With PET-MAD-S 1.6 (machine-learned potential), we obtain for Ca6La3Al2GaN3 (C2/m) a transverse acoustic velocity vT in polycrystalline form of 3.206 km s⁻¹ and a Debye temperature from elastic constants of 365.6 K.
Calculations on RuOs₄CrV₆ (Imm2) with r2SCAN meta-GGA yield a transverse acoustic velocity vT in polycrystalline form of 3.263 km s⁻¹ and a Debye temperature from elastic constants of 458.4 K.
Calculations on CoNi3Cu4 (Fmm2) with EAM (force field) yield a transverse acoustic velocity vT in polycrystalline form of 2.692 km s⁻¹ and a Debye temperature from elastic constants of 396.1 K.
Calculations on IrFeV₄Ta₂ (Pm) with r2SCAN meta-GGA yield a transverse acoustic velocity vT in polycrystalline form of 3.105 km s⁻¹ and a Debye temperature from elastic constants of 426.2 K.
Calculations on CsRbLi2SiO4 (P-1) with SevenNet-0+D3(BJ) (machine-learned potential) yield a transverse acoustic velocity vT in polycrystalline form of 2.469 km s⁻¹ and a Debye temperature from elastic constants of 332.9 K.
With MACE-MPA-0 (machine-learned potential), we obtain for Al₈Rh₂Eu₂Si₃Ge (I4mm) a transverse acoustic velocity vT in polycrystalline form of 3.055 km s⁻¹ and a Debye temperature from elastic constants of 384.2 K.
Calculations on Ni₃CoV₂ (C2) with MACE-MPA-0 (machine-learned potential) yield a transverse acoustic velocity vT in polycrystalline form of 3.137 km s⁻¹ and a Debye temperature from elastic constants of 464.1 K.
With MACE-MPA-0+D3(BJ) (machine-learned potential), we obtain for Ga₅Sc₃N₈ (I-4m2) a transverse acoustic velocity vT in polycrystalline form of 3.435 km s⁻¹ and a Debye temperature from elastic constants of 494.8 K.
Calculations on Cd4TeSe2S (Cm) with Stillinger-Weber (force field) yield a transverse acoustic velocity vT in polycrystalline form of 2.289 km s⁻¹ and a Debye temperature from elastic constants of 248.3 K.
With PET-OMat-S (machine-learned potential), we obtain for Al₃Cu₆Eu₂Ba (C2/m) a transverse acoustic velocity vT in polycrystalline form of 2.086 km s⁻¹ and a Debye temperature from elastic constants of 251.1 K.
Calculations on KMgSbBr5Cl (P1) with DFT (PBEsol) yield a transverse acoustic velocity vT in polycrystalline form of 1.267 km s⁻¹ and a Debye temperature from elastic constants of 131.3 K.
Calculations on ZnMgSr₄Sb₄ (Cm) with PET-MAD-S 1.6+D3(BJ) (machine-learned potential) yield a transverse acoustic velocity vT in polycrystalline form of 2.159 km s⁻¹ and a Debye temperature from elastic constants of 223.8 K.